First-principles data

SiO$_2$(101) (α-cristobalite, single SiOH: 4.9 nm⁻²), O atom (in C6H20Hf2N3O3; bonded to H and Hf; accepting an H bond from O) of the adsorbed product of the step Hf-O-H* + Hf(NMe2)4 → Hf-O-Hf(NMe2)3* + HNMe2 (earlier: HfCl4 binds at O-H and loses Cl as HCl, then H2O replaces the grafted group's Cl with OH, releasing HCl (three times)), adsorbate coverage of 0.61 per nm² / r2SCAN ΔSCF on r2SCAN+rVV10 geometries (remark: its lab check passed, but had no case like this; the product may have lower forms) / core-level O 1s binding energy (from the vacuum level of the adsorbate-free surface, calibrated to one measured line): 537.92 eV / core-level O 1s binding-energy shift (relative to the substrate's own line): -0.05 eV / initial-state part of the O 1s shift (relative to the substrate's own line): 0.01 eV / final-state (screening) part of the O 1s shift (relative to the substrate's own line): -0.06 eV
hydroxylated m-HfO$_2$($\bar{1}$11) with terminal and bridging OH coverages of 2.3 and 2.3 nm⁻², surface O atom (bonded to 3 Hf, and to Ti of the adsorbate; 1.3 Å below the adsorbate-free surface's top heavy atom) beside the adsorbed product of the step O-H* + Ti(OiPr)4 → O-Ti(OiPr)3* + iPrOH, adsorbate coverage of 0.76 per nm² / HSE06 ΔSCF on r2SCAN+rVV10 geometries (remark: its lab check passed, but had no case like this; the product may have lower forms) / core-level O 1s binding energy (from the vacuum level of the adsorbate-free surface, calibrated to one measured line): 535.14 eV / core-level O 1s binding-energy shift (relative to the substrate's own line): -0.06 eV
gaseous butanol (BuOH), O atom (bonded to H and C), isolated-molecule calculation / HSE06 ΔSCF on r2SCAN+rVV10 geometries / core-level O 1s binding energy (from the vacuum level, calibrated to one measured line): 538.64 eV / core-level O 1s binding-energy shift (relative to O bonded to 2 H in gaseous H2O): -1.26 eV
amorphous Si3N4 with 4.3 F and 4.3 NH per nm², O atom (in OH; bonded to H, and to Si of the surface; accepting an H bond from N) of reacted H2O (split into OH (on Si) and H (on N)), adsorbate coverage of 0.86 per nm² / PBEsol ΔSCF on r2SCAN+rVV10 geometries (remark: its lab check passed, but had no case like this; one small patch, and a learned potential made the glass; the surface is metastable, as it has a lower form; other products may be lower) / core-level O 1s binding energy (from the vacuum level of the adsorbate-free surface, calibrated to one measured line): 538.60 eV
amorphous Al2O3 on amorphous SiO2, mean line of the regular O atoms inside the amorphous SiO2 in a stack / HSE06 ΔSCF (remark: one small model of the interface; includes this model's interface dipole) / core-level O 1s binding energy (from the valence band maximum of amorphous Al2O3, calibrated to one measured line): 529.25 eV
bare Ru(0001), O atom (in C5O5W; bonded to C, and to Ru of the surface; O-C 1.25 Å, O-surface Ru 2.16 Å) of reacted W(CO)6 (split into C5O5W (on Ru) and CO (on Ru)), coverage 0.99 per nm² / RPBE ΔSCF on r2SCAN+rVV10 geometries (remark: its lab check passed, but had no case like this; other products may be lower) / core-level O 1s binding energy (from the Fermi level, calibrated to one measured line): 530.63 eV
hydroxylated (001) surface of anatase TiO$_2$ with 4.7 terminal OH groups per nm², surface O atom (bonded to 2 Ti, and to Ti of the adsorbate; 0.9 Å below the adsorbate-free surface's top heavy atom) beside the adsorbed product of the step O-H* + TiCl4 → O-TiCl3* + HCl, adsorbate coverage of 0.78 per nm² / HSE06 ΔSCF on r2SCAN+rVV10 geometries (remark: its lab check passed, but had no case like this; the real surface's full reconstruction is left out; the product may have lower forms) / core-level O 1s binding energy (from the vacuum level of the adsorbate-free surface, calibrated to one measured line): 535.77 eV / core-level O 1s binding-energy shift (relative to the substrate's own line): 0.01 eV
gaseous (hexafluoroacetylacetonato)(vinyltrimethylsilane)copper (Cu(hfac)(vtms)), O atom (bonded to C and Cu; one of 2 alike), isolated-molecule calculation / PBEsol ΔSCF on r2SCAN+rVV10 geometries (remark: its lab check passed, but lacked some of these elements) / core-level O 1s binding energy (from the vacuum level, calibrated to one measured line): 538.22 eV / core-level O 1s binding-energy shift (relative to O bonded to 2 H in gaseous H2O): -1.68 eV
amorphous InGaZnO$_4$ with a surface OH density of 6.9 nm⁻², surface O atom (bonded to Ga and In, and to Ti of the adsorbate; 0.4 Å below the adsorbate-free surface's top heavy atom) beside the adsorbed product of the step O-H* + Ti(NMe2)4 → O-Ti(NMe2)3* + HNMe2, adsorbate coverage of 0.86 per nm² / r2SCAN ΔSCF on r2SCAN+rVV10 geometries (remark: its lab check passed, but had no case like this; one small patch, and a learned potential made the glass; the surface is metastable, as it has a lower form; the product may have lower forms) / core-level O 1s binding energy (from the vacuum level of the adsorbate-free surface, calibrated to one measured line): 534.87 eV / core-level O 1s binding-energy shift (relative to the substrate's own line): 0.32 eV / initial-state part of the O 1s shift (relative to the substrate's own line): 0.23 eV / final-state (screening) part of the O 1s shift (relative to the substrate's own line): 0.09 eV
clean (10$\bar{1}$0) surface of AlN, O atom (in C3H7O; bonded to C, and to Al of the surface) of reacted iPrOH (split into C3H7O (on Al) and H (on N)), adsorbate coverage of 1.08 per nm² / HSE06 ΔSCF on r2SCAN+rVV10 geometries (remark: its lab check passed, but had no case like this; other products may be lower) / core-level O 1s binding energy (from the vacuum level of the adsorbate-free surface, calibrated to one measured line): 535.33 eV
Mo(110), with half a layer of O in threefold hollows (2×1), surface O atom (bonded to 3 Mo, and to Ga of the adsorbate; 0.2 Å above the adsorbate-free surface's top heavy atom; one of 2 alike) beside reacted GaMe3 (split into C2H6Ga (on O) and CH3 (on Mo)), coverage 0.89 per nm² / RPBE ΔSCF on r2SCAN+rVV10 geometries (remark: its lab check passed, but had no case like this; other products may be lower) / core-level O 1s binding energy (from the Fermi level, calibrated to one measured line): 530.69 eV
clean α-Al$_2$O$_3$(0001) slab, surface O atom (bonded to 5 Al; 2.2 Å below the adsorbate-free surface's top heavy atom; one of 2 alike) beside reacted ZrCp(NMe2)3 (split into C6H18N3Zr (on Al and O) and C5H5 (on Al)), adsorbate coverage of 0.73 per nm² / PBEsol ΔSCF on r2SCAN+rVV10 geometries (remark: its lab check passed, but had no case like this; other products may be lower) / core-level O 1s binding energy (from the vacuum level of the adsorbate-free surface, calibrated to one measured line): 535.74 eV / core-level O 1s binding-energy shift (relative to the substrate's own line): 0.27 eV
clean (110) surface of NiAl, O atom (bonded to H and O, and to Al of the surface) of intact adsorbed H2O2, adsorbate coverage of 1.08 per nm² / PBEsol ΔSCF on r2SCAN+rVV10 geometries (remark: its lab check passed, but had no case like this; at best metastable, as a reacted form is lower) / core-level O 1s binding energy (from the Fermi level, calibrated to one measured line): 533.30 eV
m-phase HfO$_2$(010) film between TiN(001) contacts with 7.5 added oxygen atoms per square nanometer, mean line of the regular O atoms 3 to 5.5 Å from the metal in the monoclinic HfO2(010) in a stack / PBEsol ΔSCF on r2SCAN geometries (remark: one small model of the interface; the oxide's binding energies are probably too high) / core-level O 1s binding energy (from the Fermi level, calibrated to one measured line): 530.70 eV
amorphous HfO$_2$ capacitor with TaN(001) electrodes, O atom (bonded to 1 Ta at 2.12 Å and 3 Hf at 2.17 to 2.22 Å; 2.0 Å into the amorphous HfO2 from the electrode's outer plane) in a stack / LAK ΔSCF on r2SCAN geometries (remark: atoms' shifts narrowly missed their lab check; one small model of the interface; the oxide's binding energies are probably too high) / core-level O 1s binding energy (from the Fermi level, calibrated to one measured line): 531.64 eV
hydroxyl-terminated wurtzite ZnO(0001) with bridging OH at a surface density of 5.6 nm⁻² / HSE06 ΔSCF on r2SCAN+rVV10 geometries (remark: the slab has an unscreened polarization field) / core-level O 1s binding energy (interior line, about 5 Å deep, from the vacuum level, calibrated to one measured line): 533.11 eV
hydroxylated ($\bar{1}$11) face of monoclinic-phase ZrO$_2$ bearing 4.5 bridging OH groups per square nanometer, surface O atom (bonded to 3 Zr, and to Si of the adsorbate; 0.7 Å below the adsorbate-free surface's top heavy atom) beside reacted Si(nPr)Cl3 (split into C3H7Cl2Si (on O and Zr) and Cl (on Zr)), adsorbate coverage of 0.75 per nm² / PBEsol ΔSCF on r2SCAN+rVV10 geometries (remark: its lab check passed, but had no case like this; other products may be lower) / core-level O 1s binding energy (from the vacuum level of the adsorbate-free surface, calibrated to one measured line): 535.69 eV / core-level O 1s binding-energy shift (relative to the substrate's own line): 0.86 eV
orthorhombic Hf$_{0.5}$Zr$_{0.5}$O$_2$ thin film between (111)-oriented TiN electrodes, with 5.6 additional oxygen atoms per square nanometer, O atom (bonded to 3 Ti at 2.21 to 2.28 Å and 2 Zr at 2.23 to 2.24 Å; 2.5 Å from the defect's centre; 1.4 Å outside the electrode's outer plane that the polarization points away from) at an O vacancy (3.8 Å into the orthorhombic Hf0.5Zr0.5O2 from the electrode's outer plane that the polarization points away from) in a stack / r2SCAN ΔSCF (remark: atoms' shifts narrowly missed their lab check; one small model of the interface; the oxide has a head-to-head domain wall; the oxide's binding energies are probably too high) / core-level O 1s binding energy (from the Fermi level, calibrated to one measured line): 531.65 eV
clean (110) surface of RuAl, O atom (in C2CoNO3; bonded to N) of reacted Co(CO)3(NO) (split into C2CoNO3 (on Al and Ru) and CO (on Ru)), adsorbate coverage of 1.00 per nm² / RPBE ΔSCF on r2SCAN+rVV10 geometries (remark: its lab check passed, but had no case like this; other products may be lower) / core-level O 1s binding energy (from the Fermi level, calibrated to one measured line): 531.07 eV
gaseous bis(acetylacetonato)nickel (Ni(acac)2), O atom (bonded to C and Ni; one of 4 alike), isolated-molecule calculation / RPBE ΔSCF on r2SCAN+rVV10 geometries (remark: its lab check passed, but lacked some of these elements) / core-level O 1s binding energy (from the vacuum level, calibrated to one measured line): 536.96 eV / core-level O 1s binding-energy shift (relative to O bonded to 2 H in gaseous H2O): -2.94 eV
pristine Rh(111), O atom (in H2O; bonded to 2 H, and to Rh of the surface) of reacted H2O2 (split into O (on Rh) and H2O (on Rh)), adsorbate coverage of 1.01 per nm² / r2SCAN ΔSCF on r2SCAN+rVV10 geometries (remark: other products may be lower) / core-level O 1s binding energy (from the Fermi level, calibrated to one measured line): 533.16 eV
fully oxygen-covered TiN(111), with the O adatoms extending the N sublattice and a third of them carrying H, surface O atom (bonded to 3 Ti, and to Hf of the adsorbate; level with the adsorbate-free surface's top heavy atom) beside the adsorbed product of the step O-H* + Hf(NMe2)4 → O-Hf(NMe2)3* + HNMe2, adsorbate coverage of 1.08 per nm² / RPBE ΔSCF on r2SCAN+rVV10 geometries (remark: its lab check passed, but had no case like this; an idealized termination; the product may have lower forms) / core-level O 1s binding energy (from the Fermi level, calibrated to one measured line): 530.89 eV
bare Pnma-NiSi(010) (shortest cell edge along b), O atom (bonded to 2 Si and Ni of the surface) of reacted O3 (split into O (on Si) and 2 × O (on Ni and Si)), adsorbate coverage of 0.89 per nm² / r2SCAN ΔSCF on r2SCAN+rVV10 geometries (remark: its lab check passed, but had no case like this; the thin slab distorts; the surface is metastable, as it has a lower form; other products may be lower) / core-level O 1s binding energy (from the Fermi level, calibrated to one measured line): 531.07 eV
a-HfO$_2$ with W(110) top and bottom electrodes, O atom (bonded to 1 W at 1.98 Å and 3 Hf at 2.16 to 2.55 Å; 2.2 Å into the amorphous HfO2 from the electrode's outer plane) in a stack / PBEsol ΔSCF on r2SCAN geometries (remark: atoms' shifts narrowly missed their lab check; one small model of the interface; the stack has a lower, rebuilt form; the oxide's binding energies are probably too high) / core-level O 1s binding energy (from the Fermi level, calibrated to one measured line): 530.84 eV
a-Al$_2$O$_3$ between two TiN(001) contacts (5.2 extra O/nm²), O atom (bonded to 3 Al at 1.77 to 1.90 Å; 2.4 Å from the defect's centre; 4.1 Å into the amorphous Al2O3 from the electrode's outer plane) at an O vacancy (3.8 Å into the amorphous Al2O3 from the electrode's outer plane) in a stack / r2SCAN ΔSCF (remark: atoms' shifts narrowly missed their lab check; one small model of the interface; the stack has a lower, rebuilt form; the oxide's binding energies are probably too high) / core-level O 1s binding energy (from the Fermi level, calibrated to one measured line): 531.65 eV
(2×1)-reconstructed Si(100) surface with each dimer atom capped by one H, O atom (in C13H17HfO; bonded to C and Hf) of the adsorbed product of the step Si-H* + Hf(MeCp)2Me(OMe) → Si-Hf(MeCp)2(OMe)* + CH4, adsorbate coverage of 0.85 per nm² / r2SCAN ΔSCF on r2SCAN+rVV10 geometries (remark: its lab check passed, but had no case like this; the product may have lower forms) / core-level O 1s binding energy (from the vacuum level of the adsorbate-free surface, calibrated to one measured line): 536.21 eV
GaN(0001) with 75% OH and 25% H$_2$O on the top-layer Ga sites, surface O atom (bonded to H and Ga, and to Hf of the adsorbate; donating an H bond to O; level with the adsorbate-free surface's top heavy atom; one of 3 alike) beside the adsorbed product of the step O-H* + HfCl4 → O-HfCl3* + HCl, adsorbate coverage of 0.95 per nm² / PBEsol ΔSCF on r2SCAN+rVV10 geometries (remark: its lab check passed, but had no case like this; the slab has an unscreened polarization field; the surface is metastable, as it has a lower form; the slab's own field lowers the top's lines by roughly 0.2 eV against the substrate's; the product may have lower forms) / core-level O 1s binding energy (from the vacuum level of the adsorbate-free surface, calibrated to one measured line): 536.73 eV
pristine Ir(111), O atom (bonded to C, and to Ir of the surface) of intact adsorbed CF3COOH, adsorbate coverage of 0.98 per nm² / r2SCAN ΔSCF on r2SCAN+rVV10 geometries (remark: its lab check passed, but had no case like this) / core-level O 1s binding energy (from the Fermi level, calibrated to one measured line): 530.24 eV
pristine Co(0001), O atom (bonded to 3 Co of the surface) of the adsorbed product of the step MoO2Cl2 → MoOCl2* + O*, adsorbate coverage of 1.19 per nm² / PBEsol ΔSCF on r2SCAN+rVV10 geometries (remark: its lab check passed, but had no case like this; the product may have lower forms) / core-level O 1s binding energy (from the Fermi level, calibrated to one measured line): 529.72 eV
Si$_{0.5}$Ge$_{0.5}$(100) with OH and H coadsorbed at the Si and Ge sites, respectively, of every dimer, on alternate sides of the row, surface O atom (bonded to H and Si, and to Mo of the adsorbate; 0.1 Å below the adsorbate-free surface's top heavy atom) beside intact adsorbed MoO2Cl2, adsorbate coverage of 0.82 per nm² / HSE06 ΔSCF on r2SCAN+rVV10 geometries (remark: its lab check passed, but had no case like this; one random arrangement of the alloy; at best metastable, as a reacted form is lower) / core-level O 1s binding energy (from the vacuum level of the adsorbate-free surface, calibrated to one measured line): 537.28 eV